At the PBEsol level, iridium nickel silicide (IrNi2Si6) [P-3m1, #164] shows a density of 6.390 g/cm³, a mean distance to the nearest neighbour of 2.345 Å, a lattice constant a of 3.886 Å, a lattice constant c of 9.501 Å and a mean distance from the Ir site to its 8 nearest neighbours of 2.425 Å.
According to r²SCAN, lead niobium oxide (Pb4Nb2O9) [P-3m1, #164] has a density of 8.048 g/cm³, a mean distance to the nearest neighbour of 2.118 Å, a lattice constant a of 5.829 Å, a lattice constant c of 8.124 Å and a mean distance from the Pb site to its first shell of neighbours of 2.767 Å.
According to PBE, hafnium tantalum oxide (HfTaO4) [P-4m2, #115] has a density of 10.66 g/cm³, a mean distance to the nearest neighbour of 2.064 Å, a lattice constant a of 3.589 Å, a lattice constant c of 5.123 Å and a mean distance from the Ta site to its 4 nearest neighbours of 2.052 Å.
At the PBE level, MgGeO2 [C2/m, #12] shows a density of 3.159 g/cm³, a mean distance to the nearest neighbour of 1.943 Å, a lattice constant a of 10.97 Å, a lattice constant b of 3.296 Å, a lattice constant c of 8.691 Å and a β of the conventional cell of 120.4 °.
According to PBEsol, Co6GeSi5 [Pmm2, #25] has a density of 7.047 g/cm³, a mean distance to the nearest neighbour of 2.335 Å, a lattice constant a of 2.736 Å, a lattice constant b of 3.404 Å, a lattice constant c of 14.34 Å and a mean distance from the Co site to its 10 nearest neighbours of 2.487 Å.
At the PBEsol level, cubic disilver oxide shows a density of 7.380 g/cm³, a mean distance to the nearest neighbour of 2.038 Å, a lattice constant a of 4.707 Å and a mean distance from the Ag site to its 2 nearest neighbours of 2.038 Å. In the lab, it shows a density of 7.143 g/cm³ and a = 4.74 Å (C3 (cuprite type), diffraction).
According to PBEsol, ruthenium silicide (RuSi2) [Fm-3m, #225] has a density of 5.822 g/cm³, a mean distance to the nearest neighbour of 2.442 Å, a lattice constant a of 5.640 Å and a mean distance from the Ru site to its 8 nearest neighbours of 2.442 Å.
At the PBE level, BiPO2Se2 [Cmmm, #65] shows a density of 6.065 g/cm³, a mean distance to the nearest neighbour of 2.119 Å, a lattice constant a of 7.184 Å, a lattice constant b of 11.76 Å, a lattice constant c of 2.787 Å and a mean distance from the P site to its 4 nearest neighbours of 1.817 Å.